We ran DD-PBE0 on HSE06 geometries on the complex formed by an arsenic substitutional on silicon and antisite silicon on the carbon sublattice (As_Si–Si_C) in 4H-carborundum (4H polytype, charge 0, spin 1/2, on the hexagonal site of C and the quasi-cubic site of Si, about Cs symmetry, nucleus: C with 4 Si at 1.89 Å, 3.56 Å from the atom with the most spin, mean of 2 alike) (remark: this charge is never the stable one) and found that its carbon-13 contact hyperfine coupling is 27.8 MHz, its ¹³C anisotropic hyperfine parameter b (A∥ = a + 2b) is 0.19 MHz and its Voronoi atomic spin population ρ is 0.006 electrons.